Computed values

Calculations on Ag substituting for Al (site 4 of 4) in Mo3Al8 (C2/m) (1 in 24) with PET-OMat-S (machine-learned potential) yield a substitution energy of 1.60 eV.

With DFT-PBEsol, we obtain for substitutional Co on the vanadium site (Co$_\text{V}$) in VIn$_{2}$AlO$_{6}$ (#146) (1 in 4) a substitution energy of 2.93 eV.

With DFT (r2SCAN), we obtain for substitutional Se on the S site (Se$_\text{S}$) in Sc$_{4}$SbS$_{2}$ (#11) (1 in 8) a substitution energy of 0.82 eV.

Calculations on substitutional P on the N site (P$_\text{N}$) (next to 2 Al and 2 Sc) in Sc$_{5}$Al$_{3}$N$_{8}$ (#81) (1 in 16) with DFT (r2SCAN) yield a substitution energy of 2.80 eV.

With hybrid DFT (HSE06), we obtain for substitutional Cd on the Al site (Cd$_\text{Al}$) in Zr$_{2}$InAl (#123) (1 in 8) (remark: doubtful: it includes the strain energy of another functional's geometry) a substitution energy of 0.97 eV.

Calculations on substitutional Te on the Se site (Te$_\text{Se}$) (site 1 of 2) in Pd$_{3}$AgSe$_{6}$ (#146) (1 in 24) with N12 (remark: doubtful: it includes the strain energy of another functional's geometry) yield a substitution energy of -0.08 eV.

Calculations on substitutional Sb on the Cd site (Sb$_\text{Cd}$) in CdHg$_{2}$ZnS$_{4}$ (#156) (1 in 4) with vdW-DF3-opt2 (remark: doubtful: it includes the strain energy of another functional's geometry) yield a substitution energy of 2.32 eV.

With DFT (r2SCAN), we obtain for substitutional S on the N site (S$_\text{N}$) (site 3 of 7) in ScGa$_{3}$Al$_{3}$N$_{7}$ (#8) (1 in 21) a substitution energy of 2.42 eV.

Calculations on Si substituting for As in AsP (P21/m) (1 in 16) with MACE-MPA-0 (machine-learned potential) (remark: doubtful: it includes the strain energy of another functional's geometry) yield a substitution energy of 0.58 eV.

With DFT-PBEsol, we obtain for substitutional Sn on the As site (Sn$_\text{As}$) (next to 4 In) in In$_{3}$AlAs$_{2}$Sb$_{2}$ (#25) (1 in 8) a substitution energy of 1.06 eV.

Calculations on substitutional Hf on the Nb site (Hf$_\text{Nb}$) (site 1 of 2) in monoclinic Nb$_{6}$C$_{5}$ (1 in 18) with hybrid DFT (HSE06) yield a substitution energy of -0.67 eV.

Calculations on substitutional Mo on the W site (Mo$_\text{W}$) (next to 8 V and 6 W) in TaV$_{2}$W$_{3}$ (#123) (1 in 12) with AM05 (remark: doubtful: it includes the strain energy of another functional's geometry) yield a substitution energy of -0.06 eV.

With DFT-PBEsol, we obtain for substitutional S on the O site (S$_\text{O}$) in ZnAl$_{2}$O$_{4}$ spinel (#227) (1 in 16) a substitution energy of 4.61 eV.

With DFT (r2SCAN), we obtain for substitutional W on the Ta site (W$_\text{Ta}$) (site 4 of 5) in Ta$_{5}$NbC$_{3}$ (#156) (1 in 20) a substitution energy of 0.96 eV.

Calculations on substitutional vanadium on the Ta site in ZrTi$_{2}$TaN$_{4}$ (#10) (1 in 4) with DFT-PBEsol yield a substitution energy of 0.13 eV.

Calculations on As at the S position (site 5 of 6) in WVS3Te (P3m1, #156) (1 in 18) with optB86b-vdW (remark: doubtful: it includes the strain energy of another functional's geometry) yield a substitution energy of 1.38 eV.

With hybrid DFT (HSE06), we obtain for substitutional Cd on the Ga site (Cd$_\text{Ga}$) in In$_{2}$Ga$_{2}$PAs$_{3}$ (#115) (1 in 8) (remark: doubtful: it includes the strain energy of another functional's geometry) a substitution energy of 1.40 eV.

Calculations on Ta substituting for Zr (site 1 of 2) in Zr4ZnGaC2 (P-6m2) (1 in 16) with DFT-PBEsol yield a substitution energy of 0.08 eV.

Calculations on substitutional Bi on the Te site (Bi$_\text{Te}$) (site 2 of 3) in Ti$_{2}$STe$_{3}$ (#6) (1 in 12) with rVV10 yield a substitution energy of 1.25 eV.

With DFT-PBEsol, we obtain for substitutional Si on the Ga site (Si$_\text{Ga}$) (site 1 of 7) in Ga$_{7}$P$_{2}$Sb$_{5}$ (#8) (1 in 21) a substitution energy of 0.90 eV.

Calculations on substitutional Ga on the Mg site (Ga$_\text{Mg}$) (site 2 of 2) in Mg$_{2}$SnSiAs$_{4}$ (#82) (1 in 10) with mBEEF (remark: doubtful: it includes the strain energy of another functional's geometry) yield a substitution energy of 1.86 eV.

With DFT-PBEsol, we obtain for substitutional Se on the As site (Se$_\text{As}$) (site 2 of 3) in In$_{4}$Al$_{3}$P$_{4}$As$_{3}$ (#8) (1 in 9) a substitution energy of 0.20 eV.

Calculations on Lu substituting for Mo in MoIr3 (P63/mmc) (1 in 6) with hybrid DFT (HSE06) yield a substitution energy of -1.21 eV.

With DFT (r2SCAN), we obtain for substitutional Pb on the Ga site (Pb$_\text{Ga}$) (site 1 of 5) in In$_{3}$Ga$_{5}$Sb$_{8}$ (#156) (1 in 15) (remark: doubtful) a substitution energy of 0.79 eV.